Computed values

- Al-terminated θ-CuAl2(110) with one adsorbed Ta atom per cell, cut with its top layer 1.35 Å above the next (Al) layer, termination variant 1, 163 Å² surface cell: r2SCAN + Boltzmann transport (remark: this method missed its lab check on pure metals) diffuseness 1 - p of electron scattering (share of drift momentum lost, 0 if specular) 0.617, added resistivity times thickness per surface of a thick film (averaged over current directions) 8.08 μΩ cm nm, added resistivity times thickness per surface of a thick film (current along [001]) 6.99 μΩ cm nm, added resistivity times thickness per surface of a thick film (current along [1-10]) 9.18 μΩ cm nm, diffuse-scattering cross-section per defect 37.6 Å², rise in resistivity times thickness over the clean surface's, scaled to one defect per nm² 4.92 μΩ cm nm
- silicon-terminated MnP-type NiSi(001) surface after adsorption of one hydrogen atom per cell, cut with its top layer 0.59 Å above the next (Ni) layer, 103 Å² surface cell: PBEsol + Boltzmann transport (remark: the same calculation in r2SCAN missed its lab check on pure metals; the bare face reconstructs in this cell) diffuseness 1 - p of electron scattering (share of drift momentum lost, 0 if specular) 0.473, added resistivity times thickness per surface of a thick film (averaged over current directions) 8.20 μΩ cm nm, added resistivity times thickness per surface of a thick film (current along [010]) 9.91 μΩ cm nm, added resistivity times thickness per surface of a thick film (current along [100]) 6.52 μΩ cm nm, diffuse-scattering cross-section per defect 5.3 Å², rise in resistivity times thickness over the clean surface's, scaled to one defect per nm² 0.92 μΩ cm nm
- flat, uncovered (210) face of RuAl in the CsCl structure, ending in a layer of Al atoms, primitive surface cell: LAK + Boltzmann transport (remark: the same calculation in r2SCAN missed its lab check on pure metals) diffuseness 1 - p of electron scattering (share of drift momentum lost, 0 if specular) 0.567, added resistivity times thickness per surface of a thick film (averaged over current directions) 5.73 μΩ cm nm, added resistivity times thickness per surface of a thick film (current along [001]) 0.85 μΩ cm nm, added resistivity times thickness per surface of a thick film (current along [1-20]) 10.54 μΩ cm nm, diffuseness 1 - p of electron scattering (share of drift momentum lost, 0 if specular) (before relaxation) 0.590, added resistivity times thickness per surface of a thick film (if it were fully diffuse) 10.10 μΩ cm nm
- CsCl-type NiAl(110) with a flat, clean surface, primitive surface cell: PBEsol + Boltzmann transport (remark: the same calculation in r2SCAN missed its lab check on pure metals) diffuseness 1 - p of electron scattering (share of drift momentum lost, 0 if specular) 0.193, added resistivity times thickness per surface of a thick film (averaged over current directions) 2.66 μΩ cm nm, added resistivity times thickness per surface of a thick film (current along [001]) 2.59 μΩ cm nm, added resistivity times thickness per surface of a thick film (current along [1-10]) 2.74 μΩ cm nm, diffuseness 1 - p of electron scattering (share of drift momentum lost, 0 if specular) (before relaxation) 0.175, added resistivity times thickness per surface of a thick film (if it were fully diffuse) 13.77 μΩ cm nm
- flat, uncovered (100) face of IrSi in the MnP structure, ending in a layer of Si atoms, cut with its top layer 1.00 Å above the next (Ir) layer, primitive surface cell: r2SCAN + Boltzmann transport (remark: this method missed its lab check on pure metals) diffuseness 1 - p of electron scattering (share of drift momentum lost, 0 if specular) 0.270, added resistivity times thickness per surface of a thick film (averaged over current directions) 5.82 μΩ cm nm, added resistivity times thickness per surface of a thick film (current along [010]) 0.29 μΩ cm nm, added resistivity times thickness per surface of a thick film (current along [001]) 11.37 μΩ cm nm, diffuseness 1 - p of electron scattering (share of drift momentum lost, 0 if specular) (before relaxation) 0.092, added resistivity times thickness per surface of a thick film (if it were fully diffuse) 21.54 μΩ cm nm
- Ru(0001) surface of hcp Ru with one chemisorbed F atom per cell, 101 Å² surface cell: PBEsol + Boltzmann transport (remark: the same calculation in r2SCAN missed its lab check) diffuseness 1 - p of electron scattering (share of drift momentum lost, 0 if specular) 0.150, added resistivity times thickness per surface of a thick film 1.08 μΩ cm nm, diffuse-scattering cross-section per defect 11.8 Å², rise in resistivity times thickness over the clean surface's, scaled to one defect per nm² 0.84 μΩ cm nm
- bcc W(110) with 7.9 H atoms per nm², deposited at random and annealed, mean of 2 samples, 114 Å² surface cell: PBEsol + Boltzmann transport (remark: the same calculation in r2SCAN missed its lab check) diffuseness 1 - p of electron scattering (share of drift momentum lost, 0 if specular) 0.260, added resistivity times thickness per surface of a thick film (averaged over current directions) 3.49 μΩ cm nm, added resistivity times thickness per surface of a thick film (current along [001]) 3.15 μΩ cm nm, added resistivity times thickness per surface of a thick film (current along [1-10]) 3.83 μΩ cm nm
- fcc Cu(100)-(1×1)-O surface (one adatom per cell), primitive surface cell: r2SCAN + Boltzmann transport (remark: this method missed its lab check; the layer's order was imposed; the layer has no moiré or disorder to scatter from) diffuseness 1 - p of electron scattering (share of drift momentum lost, 0 if specular) 0.003, added resistivity times thickness per surface of a thick film 0.03 μΩ cm nm
- H/Mo(111) (bcc) with one H adatom per cell, 155 Å² surface cell: r2SCAN + Boltzmann transport (remark: this method missed its lab check) diffuseness 1 - p of electron scattering (share of drift momentum lost, 0 if specular) 0.946, added resistivity times thickness per surface of a thick film 10.93 μΩ cm nm, diffuse-scattering cross-section per defect -1.6 Å², rise in resistivity times thickness over the clean surface's, scaled to one defect per nm² -0.18 μΩ cm nm
- fcc Ir(100)-(1×1)-H surface (one adatom per cell), primitive surface cell: r2SCAN + Boltzmann transport (remark: this method missed its lab check; the layer's order was imposed; the layer has no moiré or disorder to scatter from) diffuseness 1 - p of electron scattering (share of drift momentum lost, 0 if specular) 0.222, added resistivity times thickness per surface of a thick film 1.65 μΩ cm nm
- O-covered fcc Rh(111), 8.0 O atoms nm⁻², random deposition followed by annealing, mean of 2 samples, 100 Å² surface cell: PBEsol + Boltzmann transport (remark: the same calculation in r2SCAN missed its lab check) diffuseness 1 - p of electron scattering (share of drift momentum lost, 0 if specular) 0.917, added resistivity times thickness per surface of a thick film 4.79 μΩ cm nm
- Si-terminated fluorite CoSi2(100) roughened by 0.5 monolayer of its own atoms on random lattice sites, mean of 2 samples, 113 Å² surface cell: PBEsol + Boltzmann transport (remark: the same calculation in r2SCAN missed its lab check on pure metals; the bare face reconstructs in this cell) diffuseness 1 - p of electron scattering (share of drift momentum lost, 0 if specular) 0.762, added resistivity times thickness per surface of a thick film 12.60 μΩ cm nm
- C11b MoSi2(110) roughened by a half-monolayer strip of its own atoms between two straight steps, steps about 11.8 Å apart, 106 Å² surface cell: LAK + Boltzmann transport (remark: the same calculation in r2SCAN missed its lab check on pure metals) diffuseness 1 - p of electron scattering (share of drift momentum lost, 0 if specular) 0.241, added resistivity times thickness per surface of a thick film (averaged over current directions) 25.53 μΩ cm nm, added resistivity times thickness per surface of a thick film (current along [1-1-1], parallel to the steps) 15.09 μΩ cm nm, added resistivity times thickness per surface of a thick film (current perpendicular to [1-1-1], across the steps) 35.75 μΩ cm nm
- P63/mmc Al3Ir(11-20) with a flat, clean surface, primitive surface cell: r2SCAN + Boltzmann transport (remark: this method missed its lab check on pure metals) diffuseness 1 - p of electron scattering (share of drift momentum lost, 0 if specular) 0.152, added resistivity times thickness per surface of a thick film (averaged over current directions) 7.20 μΩ cm nm, added resistivity times thickness per surface of a thick film (current along [1-100]) 13.66 μΩ cm nm, added resistivity times thickness per surface of a thick film (current along [0001]) 0.87 μΩ cm nm, diffuseness 1 - p of electron scattering (share of drift momentum lost, 0 if specular) (before relaxation) 0.317, added resistivity times thickness per surface of a thick film (if it were fully diffuse) 47.41 μΩ cm nm
- Al-terminated CsCl-type NiAl(100) under a thin melt-quenched Al2O3 layer, layer of 50 atoms per nm², mean of 2 samples, 131 Å² surface cell: PBEsol + Boltzmann transport (remark: the same calculation in r2SCAN missed its lab check on pure metals; a learned potential made the layer) diffuseness 1 - p of electron scattering (share of drift momentum lost, 0 if specular) 0.676, added resistivity times thickness per surface of a thick film 7.74 μΩ cm nm
- C54 TiSi2(001) with 8.3 F atoms per nm², deposited at random and annealed, mean of 2 samples, 157 Å² surface cell, with a the shortest axis and c the longest: PBEsol + Boltzmann transport (remark: the same calculation in r2SCAN missed its lab check on pure metals; the bare face reconstructs in this cell) diffuseness 1 - p of electron scattering (share of drift momentum lost, 0 if specular) 0.581, added resistivity times thickness per surface of a thick film (averaged over current directions) 9.58 μΩ cm nm, added resistivity times thickness per surface of a thick film (current along [100]) 10.49 μΩ cm nm, added resistivity times thickness per surface of a thick film (current along [010]) 8.67 μΩ cm nm